Formula; Symmetry; System; Functional; Remark; Result; measured
Hf2TeSeH2I2; Pm; -; vdW-DF; doubtful: it includes the strain energy of another functional's geometry; energy of mixing from HfTeHI and HfSeHI in the R3m structure 0.918 meV/atom; -
vanadium gallium oxide VGaO2; -; thin film exposing the (11-20) face, ≈8-Å-thick layer, indices in the ordered crystal's lattice basis; PBEsol; -; "lattice constant a 4.776 Å; lattice constant b 6.706 Å; mean distance to the nearest neighbour 1.950 Å; height between the outermost atoms 7.023 Å"; -
gallium aluminum antimonide Ga3Al2Sb5; C2; -; PBEsol; -; shortest distance between two atoms 2.647 Å; -
Pt3SeTe5; P31m; neutral Te-on-Pt antisite, 27-atom cell; HSE06; -; density of states within about 0.4 eV of the Fermi level 0.281 states/eV per atom; -
chromium aluminum phosphide Cr6AlP; Pm-3; neutral P vacancy, relative to the pure elements, supercell of 32 atoms; LAK; doubtful: it includes the strain energy of another functional's geometry; formation energy 4.36 eV; -
strontium beryllium phosphide SrBe2P2; I4/mmm; -; LAK; doubtful: it includes the strain energy of another functional's geometry; formation energy -0.77 eV per atom; -
Hf7TiC8; C2/m; -; HSE06; -; formation energy -1.03 eV per atom; -
iron; R-3m; (0001)-oriented surface, slab thickness = 19.3 Å; AM05; -; work function 5.09 eV; Fe (α): work function 4.5 eV (polycrystal, from Richardson plot, thermionic emission)
molybdenum monoboride; -; thin film exposing the (100) face, approximately 8 Å thick, with W on the outermost Mo sites; PBEsol; -; density of states within about 0.2 eV of the Fermi level 0.578 states/eV per atom; -
Ba3OsRu2Rh3P6; F222; -; r²SCAN+SOC; -; "density of states within about 0.4 eV of the Fermi level 0.359 states/eV per atom; energy of mixing from BaRuRhP2 and BaOsRhP2 in the I-4m2 structure -1.828 meV/atom"; -
vanadium gallium carbide V2GaC; P6_3/mmc; (11-20)-oriented surface, slab thickness = 7.3 Å; GAM; doubtful: it includes the strain energy of another functional's geometry; surface energy 2.82 J/m²; -
strontium palladium tin arsenide Sr2Pd4Sn3As; P-4m2; neutral native Sr interstitial, relative to the pure elements, supercell of 30 atoms; HSE06; doubtful: it includes the strain energy of another functional's geometry; formation energy 2.37 eV; -
intermetallic Ta5VPt2; P-4m2; -; MACE-MPA-0 (machine-learned potential); -; "transverse speed of sound in a polycrystal 2.540 km/s; elastic Debye temperature 331.3 K"; -
SnZnSe2; P63mc; neutral Se vacancy (next to 3 Sn), 32-atom cell, from the pure elements; HSE06+D3(BJ); doubtful: it includes the strain energy of another functional's geometry; formation energy 1.92 eV; -
intermetallic PtNi3Al4; I4/mmm; neutral Al antisite on the Pt site, 32-atom simulation cell; r²SCAN+rVV10; -; density of states within about 0.4 eV of the Fermi level 0.355 states/eV per atom; -
titanium gold indium carbide Ti4AuInC2; P-6m2; Pb replacing In, 1 of 4 replaced; r²SCAN-L; doubtful: it includes the strain energy of another functional's geometry; substitution energy 0.36 eV; -